At the RPBE on r2SCAN geometries level, Ca solute in NbN (P-6m2) (chemical potentials bounded by the elemental phases or spontaneous vacancy formation, competing compounds not considered) (remark: the same calculation in r2SCAN missed its lab check; a structure wasn't relaxed in its final electronic state; this route is in doubt) shows a Nb-rich equilibrium activation enthalpy of diffusion via V_Nb, with its most stable site as the zero of energy of 5.25 eV and a N-rich equilibrium activation enthalpy of diffusion via V_Nb, with its most stable site as the zero of energy of 3.34 eV.

According to HSE06, the lithium–vacancy complex (Li_Al–V_N) in AlN (charge 0, spin 1/2, about Cs symmetry, nucleus: Al with 3 N at 1.84 to 1.85 Å, with the most spin, mean of 2 alike) (remark: the isotropic part lacks core polarization) has an aluminum-27 A-tensor principal value closest to zero of 72.9 MHz, an intermediate-magnitude principal value of the ²⁷Al hyperfine tensor of 73.4 MHz and a principal ²⁷Al hyperfine coupling of largest magnitude of 120 MHz.

At the rev-vdW-DF2 level, an ordered monolayer of the sulfonic acid C4H10O3S (R-SO3H → RSO3* + ½ H2, R = butyl) on (111) face of bare aluminum (4.15 molecules/nm², 2 per cell) (remark: not checked against measurements) shows a work function Φ of the uncoated substrate of 4.23 eV.

According to r2SCAN+rVV10, a C atom (in C4O4W; bonded to O and W; one of 4 alike) of the adsorbed product of the step W(CO)5* → W(CO)4* + CO* (earlier: W(CO)6 dissociates at its bond to CO) on clean (111) surface of platinum (coverage = 0.94/nm2) (remark: the program warned about the relaxation's electronic state; the product may have lower forms) has a d(C–O) of 1.14 Å, a d(C–W) of 2.01 Å and a height relative to the topmost heavy atom of the surface before adsorption of 3.7 Å.